harmonic transition-state theory on rev-vdW-DF2 predicts that the reaction MoCp2Cl2* → MoCpCl2* + (Cp)* on Mo(110) precovered with 5.7 CH3 per nm² (periodic surface cell of 1.75 square nanometres) (remark: this method missed its lab check on clean surfaces' barriers; any barrier to entering the layer is left out; no saddle, and the path may rise further; may be too fast, as any rise to the separated fragments isn't counted) has a log10 of the reactive sticking probability at 300 °C, assuming no blocking by the layer of -0.5.
harmonic transition-state theory on RPBE//rev-vdW-DF2 predicts that the reaction Rh(hfac)(CO)2* → Rh(CO)2* + hfac* on Rh(211) precovered with 5.6 CO per nm² (1.78 nm² cell, hfac: hexafluoroacetylacetonate) (remark: the barrier may be too high, as the path starts above the reactants' lowest state; DFT didn't follow the whole path; may be too fast, as any rise to the separated fragments isn't counted) has a log10 of the reactive sticking probability at 300 °C, assuming no blocking by the layer of -28.7.
harmonic transition-state theory on optB88-vdW//rev-vdW-DF2 gives the surface reaction Ir(CH2CHCH2)(CO)3(ads) → Ir(CH2CHCH2)(CO)2(ads) + CO(ads) on Ir(111) at an initial CO coverage of 5.6 nm⁻² (periodic surface cell of 1.61 square nanometres) (remark: the same calculation in rev-vdW-DF2 missed its lab check on clean surfaces' barriers; the barrier may be far too high, as the path may not begin at the reactant's lowest pose; may be too fast, as any rise to the separated fragments isn't counted) a log10 of the reactive sticking probability at 300 °C, assuming no blocking by the layer of 0.0.
harmonic transition-state theory on r2SCAN+rVV10//rev-vdW-DF2 gives the reaction Ru(hfac)2(CO)2* → Ru(hfac)(CO)2* + hfac* on Ru(0001) precovered with 0.6 hfac per nm² (1.59 nm² cell, hfac: hexafluoroacetylacetonate) (remark: the same calculation in rev-vdW-DF2 missed its lab check on clean surfaces' barriers; any barrier to entering the layer is left out; DFT didn't follow the whole path; may be too fast, as any rise to the separated fragments isn't counted) a log10 of the reactive sticking probability at 300 °C, assuming no blocking by the layer of 0.0.